DFT results

WMoS4 (space group P-6m2, hexagonal), (0001)-plane biaxial strain: +1.5% by vdW-DF-cx → total energy per atom referenced to zero strain 6.702 meV/atom, average in-plane stress (tensile positive) 4.154 GPa
TaNi (space group P4/nmm, tetragonal), (001)-plane biaxial strain: +0.75% by PBEsol+DMFT → long-time d-shell moment in the paramagnet (maximum over sites) 0.039 μ_B, maximum short-time (τ = 0) d-shell moment 1.042 μ_B, quasiparticle mass enhancement factor m*/m_b 1.108
Mg4HfAg (space group P4/mmm, tetragonal) by PBEsol → N(E) within ~0.2 eV of E_F 0.568 states/eV per atom, ħω_p (directional average) 5.256 eV, free-carrier plasma energy in the ab plane 5.611 eV, free-carrier plasma energy in the c direction 4.463 eV, directionally averaged resistivity–mean free path product 11.47 10⁻¹⁶ Ω m², ab-plane ρ × λ 10.18 10⁻¹⁶ Ω m²
Ta2InAl (space group I-4m2, tetragonal) by HSE06 (remark: doubtful: it includes the strain energy of another functional's geometry) → ΔE_f 0.01 eV atom⁻¹